DFT results

Calculations on a neutral Zn-on-Au antisite defect (Zn_Au) in orthorhombic RbAuZnS₂ (Cmme) (30-atom host supercell, chemical potentials taken from the elemental phases) with DFT-LDA (remark: doubtful: it includes the strain energy of another functional's geometry) yield a ΔE_f of 0.86 eV.
With DFT (PBEsol), we obtain for neutral H at an interstitial site (Hᵢ) in tetragonal ordered Ge₀.₉Si₀.₁ (I4̄) (40-atom host supercell, Si-rich regime) (remark: doubtful) a ΔE_f of 1.26 eV.
With r2SCAN+SOC, we obtain for a neutral Cu-on-Ag antisite defect (Cu_Ag) in trigonal AuAgCuIn (P3m1) (36-atom host supercell, chemical potentials taken from the elemental phases) (remark: doubtful: it includes the strain energy of another functional's geometry) a ΔE_f of 0.27 eV.
Calculations on the neutral S vacancy (V_S) (site 1 of 4) in trigonal Hf₃Zr₂S₈Te₂ (P3̄m1) (45-atom host supercell, chemical potentials taken from the elemental phases) with r2SCAN+D3(BJ) yield a ΔE_f of 4.16 eV.
With MACE-MPA-0 (machine-learned potential), we obtain for the neutral Co vacancy (V_Co) (next to 6 Co and 6 Ru) in orthorhombic Ru₃Co₅ (Cmm2) (32-atom host supercell, Ru-rich regime) a ΔE_f of 2.02 eV.
Calculations on the neutral Pd vacancy (V_Pd) (site 2 of 5) in tetragonal Mg₃Pd₁₂Ag (P4/mmm) (32-atom host supercell, chemical potentials taken from the elemental phases) with DFT (PBEsol) yield a ΔE_f of 1.26 eV.
Calculations on a neutral Sb-on-As antisite defect (Sb_As) (site 2 of 2) in monoclinic InAl₄As₂Sb₃ (Cm) (30-atom host supercell, chemical potentials taken from the elemental phases) with DFT (PBEsol) yield a ΔE_f of 0.54 eV.
Calculations on a neutral Pd self-interstitial (Pdᵢ) in trigonal K₂PdF₆ (P3̄m1) (27-atom host supercell, chemical potentials taken from the elemental phases) with r2SCAN meta-GGA yield a ΔE_f of 1.99 eV.
With HSE06 hybrid DFT, we obtain for the neutral Sr vacancy (V_Sr) (7-fold site) in triclinic Sr₃AuSn₃ (P1̄) (28-atom host supercell, chemical potentials taken from the elemental phases) (remark: doubtful: it includes the strain energy of another functional's geometry) a ΔE_f of 2.77 eV.
Calculations on the neutral Ge vacancy (V_Ge) (next to 3 S and 3 Te) in rhombohedral Sn₂Ge₂STe₃ (R3m) (32-atom host supercell, chemical potentials taken from the elemental phases) with SevenNet-l3i5 (machine-learned potential) yield a ΔE_f of 0.36 eV.
With HSE06 hybrid DFT, we obtain for the neutral Co vacancy (V_Co) in orthorhombic CaCoGa₄ (Pmma) (24-atom host supercell, chemical potentials taken from the elemental phases) (remark: doubtful: it includes the strain energy of another functional's geometry) a ΔE_f of 0.70 eV.
With rVV10, we obtain for neutral N at an interstitial site (Nᵢ) in monoclinic ordered Zr₀.₅Ti₀.₅Te₂ (P2/m) (48-atom host supercell, chemical potentials taken from the elemental phases) a ΔE_f of -0.01 eV.
With PET-OMat-S (machine-learned potential), we obtain for a neutral Mn vacancy in Cs2NaMnH6 (P-3m1) (60-atom cell, from the pure elements) a ΔE_f of 1.69 eV.
Calculations on a neutral La interstitial in Ba3LaAg4 (P4/mmm) (32-atom cell, from the pure elements) with HSE06 hybrid DFT (remark: doubtful: it includes the strain energy of another functional's geometry) yield a ΔE_f of 2.26 eV.
Calculations on the neutral Hf vacancy (V_Hf) (site 2 of 2) in monoclinic Hf₄NbC₅ (C2/m) (30-atom host supercell, chemical potentials taken from the elemental phases) with r2SCAN+SOC (remark: doubtful: it includes the strain energy of another functional's geometry) yield a ΔE_f of 8.38 eV.
Calculations on a neutral N vacancy in Ti3SiCN (P-3m1) (48-atom cell, from the pure elements) with r2SCAN+rVV10 yield a ΔE_f of 3.91 eV.
With r2SCAN meta-GGA, we obtain for neutral N at an interstitial site (Nᵢ) in tetragonal Pt₈Au (I4/mmm) (27-atom host supercell, Pt-rich regime) a ΔE_f of 2.71 eV.
Calculations on a neutral Al-on-Ru antisite defect (Al_Ru) in tetragonal RuCuAl₃ (I4mm) (25-atom host supercell, chemical potentials taken from the elemental phases) with PET-MAD-S 1.6 (machine-learned potential) yield a ΔE_f of 2.77 eV.
Calculations on the neutral Rh vacancy (V_Rh) in B2 MnRh (32-atom host supercell, Mn-rich regime) with DFT (PBEsol) yield a ΔE_f of 2.05 eV.
With MACE-MPA-0 (machine-learned potential), we obtain for the neutral Ga vacancy (V_Ga) (site 1 of 2) in tetragonal MgGa₃ (I4/mmm) (36-atom host supercell, Mg-rich regime) a ΔE_f of 0.22 eV.
With HSE06 hybrid DFT, we obtain for neutral H at an interstitial site (Hᵢ) in rhombohedral Y₃Rh₂ (R3̄) (30-atom host supercell, chemical potentials taken from the elemental phases) (remark: doubtful: it includes the strain energy of another functional's geometry) a ΔE_f of -0.87 eV.
With PET-OMAD-S (machine-learned potential), we obtain for the neutral Ti vacancy (V_Ti) (site 4 of 4) in tetragonal Ti₉ZnIn₂ (P4/mmm) (24-atom host supercell, chemical potentials taken from the elemental phases) a ΔE_f of 1.92 eV.
With HSE06 hybrid DFT, we obtain for neutral O at an interstitial site (Oᵢ) in rhombohedral Sr₂Au₆Zn₃ (R3̄c) (44-atom host supercell, chemical potentials taken from the elemental phases) (remark: doubtful: it includes the strain energy of another functional's geometry) a ΔE_f of -1.21 eV.
With MACE-MPA-0 (machine-learned potential), we obtain for a neutral In-on-P antisite defect (In_P) (site 1 of 3) in monoclinic In₆N₂P₃Sb (Pm) (24-atom host supercell, chemical potentials taken from the elemental phases) a ΔE_f of 1.82 eV.